Computed values

crystal & space group & system & functional & Cl LVM energy (lowest of 3 modes, fixed host) [meV] & second-lowest of the three local vibrational mode energies of Cl (host atoms fixed) [meV] & highest of the three localised-mode energies of chlorine (frozen host) [meV] \\
\hline
tungsten carbide W$_2$C & P$\bar{3}$1m, trigonal & Cl$_{i}$ defect, most stable site, Cl next to 8 C and 6 W & DFT-r2SCAN & 31 & 31 & 38 \\